r2SCAN+rVV10 with HSE06 band edges predicts that interstitial H in Sc₂CF₂ (space group P-3m1) (in the growth that favours it most) (remark: further charges may be stable) has an energy of formation for net charge +1 with the electron chemical potential at the VBM of -0.02 eV.
r2SCAN with HSE06 band edges gives an Al substitutional on Sn in MgSn(BO₃)₂ (space group R-3) (in the growth that favours it most) (remark: further charges may be stable) an energy of formation for net charge 0 with the electron chemical potential at the VBM of 1.77 eV.
r2SCAN+rVV10 with HSE06 band edges predicts that Mn on Ge's site in alpha-GeTe (space group R3m) (in the growth that favours it most) has an energy of formation for net charge 0 with the electron chemical potential at the VBM of 0.38 eV and an energy of formation for net charge -1 with the electron chemical potential at the VBM of 1.37 eV.
r2SCAN+rVV10 with HSE06 band edges predicts that a Mn substitutional on Sb in BiSb₃Te₆ (space group Cm) (site 2a at 0.19 0 0.4, in the growth that favours it most) (remark: further charges may be stable) has an energy of formation for net charge -1 with the electron chemical potential at the VBM of 0.47 eV.